DFT results

| Crystal | Symmetry | Theory | Remark | Energy relative to the composition-weighted average of Sb3Ga3P2As4 and Sb3Al3P2As4 in their Cm forms [meV atom⁻¹] |
|---|---|---|---|---|
| Sb3AlGa2P2As4 | Cm | HSE06+D3(BJ) | doubtful: it includes the strain energy of another functional's geometry | 1.768 |